DFT results

* NaNbO₂S (space group P4/mmm): GW (G0W0@PBEsol) calculated smallest direct gap 1.631 eV
* W2S3Se, sheet, +4% biaxial strain in its plane: PBE0@PBE calculated smallest direct gap 2.409 eV
* barium strontium hafnium oxide (BaSrHf₂O₆) (space group P4/mmm): LDA calculated smallest direct gap 3.519 eV
* GeSb₂S₄, 2D slab, biaxially strained in plane by -0.5%: WC (remark: doubtful: the gap is so narrow that the bands may be crossed or inverted) calculated smallest direct gap 0.391 eV
* zinc oxide (ZnO) (space group P6₃/mmc): PBE0 calculated smallest direct gap 3.023 eV; vs observed: ZnO (P63mc): band gap = 3.3 eV (298 K)
* MgI2, sheet, +1.6% uniaxial strain in its plane, at right angles to a shortest lattice vector: MS2 calculated smallest direct gap 4.651 eV
* scandium gallium nitride (ScGaN₂) (space group R3̄m): WC calculated smallest direct gap 2.642 eV
* cesium palladium fluoride (Cs₂PdF₆) (space group Fm3̄m), +2% uniaxial deformation along [111], cell otherwise fixed: PBE calculated smallest direct gap 2.365 eV